Computed values

* bond scission in CNH* to give NH* and a carbon adatom on Rh(111) with a pre-existing carbon adlayer of 4.0 atoms per nm², periodic surface cell of 1.01 square nanometres: optB88-vdW//rev-vdW-DF2 (remark: the same calculation in rev-vdW-DF2 missed its lab check on clean surfaces' barriers; the layer rearranges into a higher form than its reference, and a lower one may exist; the barrier may be too high, as the path starts above the reactants' lowest state) Ea of the reverse step, with the products adsorbed apart as the reference 1.61 eV
* CH3C(CH3)NC* → CH3C(CH2)NC* + H* on Si-precovered Ni/Si-terminated NiSi(111) (13.0 Si/nm²), periodic surface cell of 1.16 square nanometres: optB88-vdW//rev-vdW-DF2 (remark: the same calculation in rev-vdW-DF2 missed its lab check on clean surfaces' barriers; the surface itself rearranges) Ea of the reverse step, with the products adsorbed apart as the reference 0.97 eV
* splitting of adsorbed H2 into 2 hydrogen adatoms on the (10-15) surface of ruthenium precovered with 2.4 ethylcyclopentadienyl ligands per square nanometer, periodic surface cell of 1.69 square nanometres: optB88-vdW//rev-vdW-DF2 (remark: the same calculation in rev-vdW-DF2 missed its lab check on clean surfaces' barriers) Ea of the reverse step, with the products adsorbed apart as the reference 0.78 eV, transition-state energy referenced to the vapour-phase reactant -0.14 eV
* reaction CoCp(CO)2* → Co(cyclo[CCHCHCHCH])(CO)2* + H* on Si-terminated CoSi2(111) precovered with 1.3 Co(Cp) per nm², periodic surface cell of 1.49 square nanometres: rev-vdW-DF2 (remark: this method missed its lab check on clean surfaces' barriers) Ea of the reverse step, with the products adsorbed apart as the reference 0.83 eV, transition-state energy referenced to the vapour-phase reactant -0.47 eV
* Langmuir–Hinshelwood step BH3* + F* → BH2* + HF* on the (110) surface of Mo precovered with 7.1 F per nm², periodic surface cell of 1.12 square nanometres: optB88-vdW//rev-vdW-DF2 (remark: the same calculation in rev-vdW-DF2 missed its lab check on clean surfaces' barriers; the layer rearranges into a higher form than its reference, and a lower one may exist; an adsorbed state may be short-lived) Ea of the reverse step, with the products adsorbed apart as the reference 0.42 eV
* the reaction HCl* → Cl* + H* on Si-terminated tetragonal MoSi2(112) precovered with 14.5 O per nm², 1.24 nm² cell: optB88-vdW//rev-vdW-DF2 (remark: the same calculation in rev-vdW-DF2 missed its lab check on clean surfaces' barriers; the surface itself rearranges; the layer rearranges into a higher form than its reference, and a lower one may exist; the layer has a lower arrangement that the search missed; may include a further rebuilding of the surface) Ea of the reverse step, with the products adsorbed apart as the reference 2.06 eV
* the reaction NiCl* → Ni* + Cl* on Al/Ni-terminated NiAl(110) precovered with 6.4 CH per nm², 0.94 nm² cell: rev-vdW-DF2 (remark: this method missed its lab check on clean surfaces' barriers; the layer rearranges into a lower form than its reference; the surface itself rearranges; the layer has a lower arrangement that the search missed; counts from the reactant's rearranged layer) Ea of the reverse step, with the products adsorbed apart as the reference 0.49 eV
* O-O bond scission in adsorbed O2 to give 2 O* on Ir(111) precovered by 9.7 O nm⁻², periodic surface cell of 1.03 square nanometres: optB88-vdW//rev-vdW-DF2 (remark: the same calculation in rev-vdW-DF2 missed its lab check on clean surfaces' barriers; the barrier may be too high, as the path starts above the reactants' lowest state; the layer rearranges into a higher form than its reference, and a lower one may exist; the search may have missed a lower arrangement of the layer) Ea of the reverse step, with the products adsorbed apart as the reference 1.46 eV, transition-state destabilisation relative to the clean surface, both energies referenced to the gas (positive = less stable) 1.39 eV
* reaction Sc(cyclo[CCHCHCHCH])* → Sc* + cyclo[CCHCHCHCH]* on Al/Sc-terminated Al3Sc(111) precovered with 10.3 N per nm², periodic surface cell of 1.16 square nanometres: r2SCAN+rVV10//rev-vdW-DF2 (remark: the same calculation in rev-vdW-DF2 missed its lab check on clean surfaces' barriers; the surface itself rearranges; the barrier may be far too high, as the path may not begin at the reactant's lowest pose; the saddle has no imaginary mode on a rigid slab; the layer rearranges into a higher form than its reference, and a lower one may exist; may include a further rebuilding of the surface) Ea of the reverse step, with the products adsorbed apart as the reference 1.39 eV
* reaction HCl* → Cl* + H* on Al-terminated θ-CuAl2(001) precovered with 5.5 Cl per nm², periodic surface cell of 1.46 square nanometres: optB88-vdW//rev-vdW-DF2 (remark: the same calculation in rev-vdW-DF2 missed its lab check on clean surfaces' barriers) Ea of the reverse step, with the products adsorbed apart as the reference 1.23 eV
* the reaction Si3H8* → SiH3SiHSiH3* + H* on Ru/Si-terminated CsCl-type RuSi(110) precovered with 1.2 dmbd per nm², 1.7 nm² cell, dmbd: 2,3-dimethylbutadiene: rev-vdW-DF2 (remark: this method missed its lab check on clean surfaces' barriers; a bond is so stretched that an adsorbate may be little more than its pieces; an adsorbed state may be short-lived; the surface itself rearranges) Ea of the reverse step, with the products adsorbed apart as the reference 0.21 eV
* H loss from SiH4* to form SiH3* and H* on the Si-terminated (111) facet of C54-type TiSi2 already bearing 17.6 Ti adatoms per nm², periodic surface cell of 1.36 square nanometres: r2SCAN+rVV10//rev-vdW-DF2 (remark: the same calculation in rev-vdW-DF2 missed its lab check on clean surfaces' barriers; the program warned about an electronic state; an adsorbed state may be short-lived; the saddle is mainly another motion than the bond's breaking) Ea of the reverse step, with the products adsorbed apart as the reference 2.70 eV